Calculated properties

With r2SCANh, we obtain for CsBi2O3I (R3m) a calculated minimum direct band gap of 4.27 eV, a ρ of 5.51 g/cm3 and an energy relative to competing phases of 70 meV/atom. With r²SCAN, we obtain for RhSi (P63/mmc, No. 194) a magnetic moment of 0.00 μB per atom. Calculations on CuC6N2H8Cl (C2/c, No. 15) with r2SCAN+rVV10 yield a ΔE_vac across an isolated layer of 0.00 eV. With r2SCAN+rVV10, we obtain for RbAuS3 (C2/c, No. 15) a modulus of rigidity (G) of 6 GPa and a Young's modulus of 17 GPa.